According to Meep, on r2SCAN+rVV10, ScBiS$_{2}$ (R$\bar{3}$m, rhombohedral) has a WGP ER (λ = 248 nm) of 22.8 dB and an optical transmission through the wire-grid polarizer (WGP) at 248 nm of 44 %.
According to r2SCAN, a Fe$_{5}$YB$_{2}$(112) slab (Immm, orthorhombic) has a work function Φ of 3.9 eV.
According to PBEsol, BaRh5As3 (Cmcm) has a phonon-limited electrical resistivity at 300 K in the lowest-resistivity direction of 78.79 μΩ·cm, a ratio of the largest to the smallest principal resistivity of 1.55, a resistivity due to phonon scattering at 77 K, calculated with Ziman's formula of 17.26 μΩ·cm, a temperature coefficient of the phonon-limited resistivity at 300 K of 0.358 % per K, a Drude transport lifetime τ$_{tr}$ at T = 300 K of 13.7 fs and a Drude plasma frequency ω$_{p}$ from PBEsol of 1.87 eV.
At the r2SCAN level, an alpha-PbO2-type germanium dioxide(001) slab shows a γ$_{surf}$ of 1.5 J/m2.
According to r2SCAN+rVV10, Mg$_{2}$AsN$_{3}$ (Cmc2$_{1}$, orthorhombic) has a lattice thermal conductivity along the most conductive direction at 300 K (BTE, r2SCAN) of 51.29 W/m-K.
At the r2SCAN+rVV10 level, hexagonal close-packed thulium (remark: 4f moments left out) shows a maximum atomic magnetic moment μ$_{max}$ of 0.33 μ_B, a magnetisation μ$_{0M}$ of 0.22 T, an absolute spin polarisation at the Fermi level of 3 % and an energy gain of the FM state over the most stable alternative spin configuration of 8 meV per magnetic atom. In experiments on it, the ordered moment is 7 μB (hexagonal, for Tm, neutron diffraction) and the saturation magnetisation is 2.766 T (extrapolated to 0 K).
At the HSE06 level, InMg$_{2}$SbO$_{6}$ (R3, rhombohedral) shows a lattice thermal conductivity κ$_{a}$ at 300 K (Boltzmann transport, HSE06 hybrid functional) of 10.31 W/m-K, a bb component of the lattice thermal conductivity tensor at 300 K (BTE with HSE06 force constants) of 10.31 W/m-K, a lattice thermal conductivity along the c axis at 300 K (BTE, HSE06) of 11.29 W/m-K, a MFP below which phonons contribute 50% of κ$_{lat}$ at 300 K (HSE06, BTE) of 73.3 nm, an average lattice thermal conductivity without isotope scattering at 300 K from the Boltzmann transport equation using HSE06 of 10.69 W/m-K and a 4-phonon scattering normalised by total scattering for heat-transporting modes at 300 K (phonon Boltzmann equation, HSE06 hybrid DFT) of 3.5 %.
At the r2SCAN+rVV10 level, HfCaLi$_{2}$F$_{8}$ (I$\bar{4}$, tetragonal) shows a D$_{calc}$ of 4.76 g/cm3, a decomposition energy (negative if stable) of -10 meV/atom and an E$_{coh}$ per atom of 5.50 eV atom⁻¹.
According to r2SCAN, Co4Ga3Ge (Im-3m) (remark: the magnetic order is undecided) has a maximum atomic magnetic moment μ$_{max}$ of 0.85 μ_B, a magnetisation μ$_{0M}$ of 0.00 T, an absolute spin polarisation at the Fermi level of 0.00 % and an energy gain of the FM state over the most stable alternative spin configuration of -1 meV per magnetic atom.
At the PBEsol level, tin triphosphide (SnP$_{3}$) (R$\bar{3}$m, rhombohedral) shows a bulk modulus B of 50 GPa.
At the r2SCAN level, AlZnAsSe (Pmm2, orthorhombic) shows a total magnetic moment per atom of 0.0 Bohr magnetons per atom.
According to r2SCANh, Ta$_{2}$Ba$_{5}$O$_{10}$ (Cmc2$_{1}$, orthorhombic) has a volume of 17 Å³ per atom.
At the PBEsol, with independent particles level, Ir$_{6}$Sc$_{2}$B (Fm$\bar{3}$m, cubic) (gap: HSE06, wavelength: 365, period: 100, width: 30, height: 150) shows a n (film, λ = 365 nm) of 3.43 and an extinction coefficient k of the film at 365 nm of 3.34.
According to HSE06, BiLuS$_{3}$ (R3c, rhombohedral) has an enthalpy of formation of -1.3 eV atom⁻¹.
According to r2SCAN+U, a Ga$_{2}$Sr$_{3}$P$_{4}$(001) slab (C2/c, monoclinic) has a γ$_{surf}$ of 0.7 J/m2.
At the r2SCAN level, Sn$_{2}$CuCoZr$_{2}$ (P3m1, trigonal) (remark: only rough, in a semimetal) shows an intermediate-to-maximum principal plasma frequency ratio of 0.98.
At the r2SCAN with independent particles and r2SCANh's gap, at long wavelengths level, HgP (R$\bar{3}$m, rhombohedral) (gap: own, wavelength: 589, thickness: 500) shows a zero-frequency IPA refractive index n(0) of 4.266 and a static birefringence Δn (IPA) of 0.828.
At the the Boltzmann equation for a metal (r2SCAN, scaled by Ziman's formula, with PBEsol's spin-orbit correction) level, Hf$_{2}$CAs (P6$_{3}$/mmc, hexagonal) shows a ρ$_{ph}$(77 K) from Ziman's formula (r2SCAN, with any SOC correction) of 4.55 μΩ·cm.
At the r2SCAN, quasi-harmonic to first order level, Ga$_{4}$CdAs$_{4}$S (R3m, rhombohedral) shows a r2SCAN-calculated average linear thermal expansivity at T = 300 K of 6.1 ppm/°C, a linear thermal expansivity α averaged from 300 K to 1000 K using the r2SCAN meta-GGA of 6.7 ppm/°C, a r2SCAN Grüneisen parameter γ at 300 K of 0.76 and a (∂P/∂T)_V at 300 K (r2SCAN) of 1.26 MPa/K.
According to r2SCAN, Ga$_{2}$Au$_{3}$Ca$_{2}$ (Cmcm, orthorhombic) has a G of 21 GPa and a modulus of elasticity in tension of 58 GPa.
According to r2SCAN, the (71-1) surface of Ga4SiO8 (C2/m) has a γ$_{surf}$ of 1.2 J/m2.
According to r2SCAN, Ir$_{2}$Mo (Immm, orthorhombic) has a width of the energy window where the principal components of Re ε differ in sign of 0.00 eV, a C* of 2, a CIELAB lightness of 84, a red–green coordinate a* of 2, a b* of -1 and a smallest eigenvalue of the plasma frequency tensor of 4.94 eV.
At the RPBE level, GaGd$_{2}$SbO$_{7}$ (Imma, orthorhombic) (compare: mixture) shows a RPBE equilibrium volume of 13.03 Å³ per atom, a RPBE enthalpy of formation ΔH$_{f}$ at 0 K of -2.310 eV atom⁻¹ and a RPBE max. site moment of 6.80 μ_B.
According to HSE06, SnSi$_{2}$O$_{6}$ (C2/c, monoclinic) has a theoretical smallest direct band-gap energy E$_{g}$,dir of 5.31 eV.
At the r2SCAN+D4 level, Sc2SiI2 (R-3m) shows a total magnetic moment per atom of 0.0 Bohr magnetons per atom.
At the HSE06 level, SrB2S4 (P21/c) shows a theoretical smallest direct band-gap energy E$_{g}$,dir of 3.82 eV.
According to r2SCAN+rVV10, SnGeSe$_{2}$ (Pmc2$_{1}$, orthorhombic) has a volume of 25 Å³ per atom.
At the r2SCAN+rVV10 level, Rb2SiP2 (Ibam) shows a lattice thermal conductivity along the most conductive direction at 300 K (BTE, r2SCAN) of 4.88 W/m-K.
According to r2SCAN, Y$_{2}$CaTe$_{4}$ (Pnma, orthorhombic) has a D$_{calc}$ of 5.16 g/cm3, a decomposition energy (negative if stable) of 25 meV/atom and an E$_{coh}$ per atom of 4.51 eV atom⁻¹.
At the r2SCAN level, GaCr4Te8 (F-43m) shows an enthalpy of formation of -0.4 eV atom⁻¹.
According to r2SCAN, a TbK$_{3}$Cl$_{6}$(10$\bar{1}$) slab (P2$_{1}$/c, monoclinic) has a γ$_{surf}$ of 0.2 J/m2.
According to r2SCAN, B2 AlDy has an enthalpy of formation of -0.4 eV atom⁻¹.